First-principles data

With LDA + Kubo-Greenwood on PBEsol geometries, we obtain for randomly distributed Si_Co substitutional defects in Co2Si (dicobalt silicide) (Pnma, #62) (3.1 defects per 100 total sites or 5% of Co sites, initial moments parallel, no phonons, isotropic average, spin-up and spin-down conductivities summed) (remark: may be somewhat high, as the method gives the perfect crystal a resistivity too; spin mixing could raise it; unreliable and perhaps mostly an artifact, as the method gives even the perfect crystal a sizable resistivity; the host has few or slow carriers, so it may be off severalfold; any ferromagnetism of this host is weak, and may not be real) a residual (zero-temperature) resistivity of 126 μΩ cm and a concentration-normalised residual resistivity of the defects of 40 μΩ cm per % of sites.